Computed values

Within BLYP, LaCoIr (Imma) (at 20 gigapascals) is found to have an average DOS within approximately ±0.2 eV of the Fermi level of 1.007 states/eV per atom.
Within TPSS, AgSn (Pm-3m) is found to have an average DOS within approximately ±0.2 eV of the Fermi level of 0.354 states/eV per atom and a Fermi velocity averaged over the Fermi surface of 12.14 10⁵ m/s.
Within LDA, Sr2MnNbO6 (I4/m) is found to have an average DOS within approximately ±0.2 eV of the Fermi level of 0.130 states/eV per atom, a spin polarization P close to the Fermi level of 59.79 % and a largest atomic spin magnetic moment of 3.372 μB.
TiTeSe2 (Pm) (+3.6% uniaxial strain along [100]) was studied in mBEEF (remark: doubtful: the average over energy may be far from the value at the Fermi level itself, and can even change the other way), where its average DOS within approximately ±0.2 eV of the Fermi level equals 0.176 states/eV per atom.
SnTe3 (P4/nmm) (initial space group P4/nmm) was studied in BEEF-vdW, where its average DOS within approximately ±0.2 eV of the Fermi level equals 0.491 states/eV per atom.
Within MVS, Pd3Co2In2 (C2/m) (+3% biaxial strain in the (100) plane, other dimensions held) (remark: doubtful: the average over energy may be far from the value at the Fermi level itself, and can even change the other way) is found to have an average DOS within approximately ±0.2 eV of the Fermi level of 0.781 states/eV per atom.
Ba2SrFeO6 (Fm-3m) was studied in optB88-vdW, where its average DOS within approximately ±0.2 eV of the Fermi level equals 0.461 states/eV per atom, its spin polarization P close to the Fermi level equals -97.16 % and its largest atomic spin magnetic moment equals 2.342 μB.
Within PBEsol, ReFe4Co4Ni (P4mm) (remark: doubtful) is found to have an average DOS within approximately ±0.2 eV of the Fermi level of 1.015 states/eV per atom and a spin polarization P close to the Fermi level of -55.84 %.
Pd3C (R-3c) was studied in PBEsol, where its average DOS within approximately ±0.2 eV of the Fermi level equals 0.449 states/eV per atom.
Within LDA, NiCu5Pd3 (Imm2) is found to have an average DOS within approximately ±0.2 eV of the Fermi level of 0.651 states/eV per atom.
Y2O (I4_1/amd) was studied in r2SCAN, where its average DOS within approximately ±0.2 eV of the Fermi level equals 0.604 states/eV per atom.
Within PBEsol, Cd2OTe (I-42d) (biaxially strained by -1.5% in the (100) plane) is found to have an average DOS within approximately ±0.2 eV of the Fermi level of 0.143 states/eV per atom, an E_strain of 1.439 meV atom⁻¹ and an avg. in-plane stress (+ = tension) of -0.651 GPa.
Pd2Ni (P-3m1) was studied in r2SCAN+rVV10, where its average DOS within approximately ±0.2 eV of the Fermi level equals 0.790 states/eV per atom, its Fermi velocity averaged over the Fermi surface equals 4.061 10⁵ m/s, its spin polarization P close to the Fermi level equals -68.58 % and its largest atomic spin magnetic moment equals 1.141 μB.
HfNbS3Te (P3m1) was studied in LDA (remark: doubtful), where its average DOS within approximately ±0.2 eV of the Fermi level equals 0.568 states/eV per atom.
Cu6InSn (P-6m2) was studied in HISS, where its average DOS within approximately ±0.2 eV of the Fermi level equals 0.227 states/eV per atom.
LaRu3B2 (P6/mmm) was studied in PBEsol, where its average DOS within approximately ±0.2 eV of the Fermi level equals 0.689 states/eV per atom.
PbGe9 (I-4m2) (+1% biaxial strain in the (100) plane) was studied in GFN1-xTB (tight binding), where its average DOS within approximately ±0.2 eV of the Fermi level equals 0.089 states/eV per atom, its E_strain equals 1.695 meV atom⁻¹ and its avg. in-plane stress (+ = tension) equals 1.014 GPa.
Within r2SCAN, Nb2Ni (P4/nmm) is found to have an average DOS within approximately ±0.2 eV of the Fermi level of 0.927 states/eV per atom.
WPd6Ga (P4/mmm) (biaxially strained by +2% in the (100) plane) was studied in r2SCAN, where its average DOS within approximately ±0.2 eV of the Fermi level equals 0.652 states/eV per atom, its E_strain equals 8.668 meV atom⁻¹ and its avg. in-plane stress (+ = tension) equals 4.495 GPa.
Within HSE06+D3(BJ), LiGaSTe (P3m1) is found to have an average DOS within approximately ±0.2 eV of the Fermi level of 0.224 states/eV per atom.
MnFeGe (P6_3/mmc) (at 9 gigapascals) was studied in WC, where its average DOS within approximately ±0.2 eV of the Fermi level equals 0.711 states/eV per atom, its spin polarization P close to the Fermi level equals 0.94 % and its largest atomic spin magnetic moment equals 2.080 μB.
Hf5Ta (P-62m) was studied in r2SCAN, where its average DOS within approximately ±0.2 eV of the Fermi level equals 1.073 states/eV per atom.
TaMo2Ni (R-3m) was studied in r2SCAN, where its average DOS within approximately ±0.2 eV of the Fermi level equals 0.897 states/eV per atom and its Fermi velocity averaged over the Fermi surface equals 3.941 10⁵ m/s.
Within BEEF-vdW, AuCu2Ag (I-4m2) is found to have an average DOS within approximately ±0.2 eV of the Fermi level of 0.286 states/eV per atom and a Fermi velocity averaged over the Fermi surface of 11.48 10⁵ m/s.
Within optB88-vdW, KVHFI2 (Pmmm) is found to have an average DOS within approximately ±0.2 eV of the Fermi level of 0.564 states/eV per atom, a spin polarization P close to the Fermi level of 99.99 % and a largest atomic spin magnetic moment of 1.976 μB.
Ti5Cu3Pt2 (P3m1) was studied in HSE06, where its average DOS within approximately ±0.2 eV of the Fermi level equals 0.518 states/eV per atom.
CaAuAs (I4_1md) was studied in HSE06, where its average DOS within approximately ±0.2 eV of the Fermi level equals 0.194 states/eV per atom.
Within PBEsol, Ca2YS3 (P-3m1) is found to have an average DOS within approximately ±0.2 eV of the Fermi level of 0.215 states/eV per atom, a G_VRH of 49.08 GPa, an aggregate Young's modulus Y (VRH) of 120.5 GPa, an elastic stiffness coefficient c11 of 136.4 GPa, an elastic stiffness coefficient c12 of 36.15 GPa and an elastic stiffness coefficient c13 of 48.99 GPa.
TiV2C2 (Immm) was studied in PBEsol, where its average DOS within approximately ±0.2 eV of the Fermi level equals 0.399 states/eV per atom.
Within HISS, mercury(II) telluride (HgTe) (P6_3/mmc) (at 0.5 gigapascals) (remark: doubtful: it relaxed to a cell whose proportions differ from the given one's by over 8%) is found to have an average DOS within approximately ±0.2 eV of the Fermi level of 0.102 states/eV per atom.
Within r2SCAN+D3(BJ), As4Te3 (R-3m) (keeping the As4Se3 lattice) is found to have an average DOS within approximately ±0.2 eV of the Fermi level of 0.197 states/eV per atom.
A15 trimolybdenum silicide (uniaxial strain ∥ [001]: -4.5%) was studied in M11-L (remark: doubtful), where its average DOS within approximately ±0.2 eV of the Fermi level equals 0.436 states/eV per atom.